Calculated properties

r²SCAN run on Li4FeN2 (space group P-1, No. 2), T = 300 K finished: cubic anharmonic force as a percentage of the harmonic force at classical thermal displacements = 22, 100 × τ_4ph⁻¹/τ_total⁻¹ for heat-carrying modes = 9, percent of lattice heat conduction due to interband phonon tunneling = 12
r²SCAN run on Ag2MgSiS4 (space group I-4, No. 82), T = 300 K finished: a-axis κph within one 100 nm crystallite = 0.66 W/(m·K), intragranular κ_lat along the b axis (grain size 100 nm) = 0.66 W/(m·K), c-axis κph within one 100 nm crystallite = 0.58 W/(m·K)
r²SCAN run on CrB-type NbB finished: phonon cutoff energy = 82 meV
r²SCAN run on corundum-type Mg4Nb2O9 finished: highest polar LO phonon frequency = 809 cm^-1